formula & system & method & remark & result \\
\hline
dimer-reconstructed Si(100)-(2×1) surface with each dimer atom capped by one H & etch step (*Ge)(*Si)(*SiH)SiH + H2O2(g) → (*Ge)(*SiH)SiH(OH) + *Si(OH) (H2O2 breaking the Si-Si back bond; Ge in place of one of the site's Si neighbours), surface area of 1.18 nm² per cell & HSE06-D3(BJ)//r2SCAN+rVV10 & not checked against measurements & pre-reaction adsorption energy, negative for a bound state -0.27 eV; E(product) − E(separated reactants) -4.02 eV \\
silanol-terminated SiO$_{2}$(101) in the α-cristobalite structure, α$_{OH}$ = 4.9 OH/nm² (single silanols only) & reaction O-SiH3* + H2O2 → O-SiH2(OH)* + H2O (oxidant's insertion; following O-H* + SiH3(NiPr2) → O-SiH3* + HNiPr2; the grafted Si is bonded to one O of the surface), A = 1.63 nm² per surface cell & ωB97M-V//r2SCAN+rVV10 with a CCSD(T) cluster correction & not checked against measurements & adsorption energy prior to reaction, negative for binding -0.66 eV; reaction energy from separated reactants to separated products -5.12 eV; reaction energy from separated reactants to adsorbed products, before desorption -5.52 eV; energy needed to release the adsorbed product into the gas phase 0.40 eV \\